Computed values

* rock-salt NaCl, +1.5% (110) biaxial strain: DFT (PBEsol) computed smallest direct gap 4.870 eV; vs measured: unstrained NaCl (Fm-3m): band gap = 8.9 eV
* triclinic C₈H₁₂S₄ (space group P1̄), P = 4.5 GPa: PET-OMat-S+D3(BJ) (machine-learned potential) volume 8 Å³ per atom
* B2 RuTi (space group Pm3̄m): AM05 density of states within about 0.2 eV of the Fermi level 0.262 states/eV per atom, mean Fermi velocity 6.928 10⁵ m/s, shear modulus (Hill average) 118.2 GPa, Young's modulus (Hill average) 304.2 GPa, elastic constant C11 456.9 GPa, elastic constant C12 127.8 GPa
* SnSeTe, two-dimensional structure: r2SCAN+rVV10 formation energy -0.2 eV per atom
* trigonal CrCsTeO₆ (space group P312), P = 5 GPa: LAK magnetic moment 0.1 μB per atom
* tetragonal Al₄AuCuSc₆ (space group I4/mmm): hybrid DFT (HSE06) volume 19 Å³ per atom
* Ba2CoAgN (space group P4/mmm): PET-OMat-S (machine-learned potential) lowest optical phonon at the zone centre (negative if imaginary) 47.96 cm⁻¹
* trigonal Sn₃Nb₂Te₁₀ (space group P3̄m1): BEEF-vdW volume 32 Å³ per atom
* tetragonal ZnPt₅Co₄ (space group P4/mmm): PET-OMat-S (machine-learned potential) lowest optical phonon at the zone centre (negative if imaginary) 39.98 cm⁻¹
* rhombohedral Ga₄In₃P₃Sb₄ (space group R3m): DFT (r2SCAN) volume 28 Å³ per atom
* Nb2TiMoSe8 (space group Pmm2): SCAN computed band gap 0.0 eV
* trigonal K₂CsCl₃ (space group P3̄m1): hybrid DFT (HSE06) elastic constant C33 22.62 GPa, elastic constant C44 11.71 GPa, Poisson's ratio (Hill average) 0.270, longitudinal speed of sound in a polycrystal 3.252 km/s, transverse speed of sound in a polycrystal 1.826 km/s, elastic Debye temperature 184.0 K